Computed values

At the SevenNet-0 (machine-learned potential) level, CuZn$_3$O$_4$ (Imm2, orthorhombic) (remark: doubtful: it relaxed to a cell whose proportions differ from the given one's by over 8%) shows a K$_0$ of 113 GPa.
At the EAM (force field) level, Pt$_6$CuAl (P4/mmm, tetragonal) shows a K$_0$ of 253 GPa.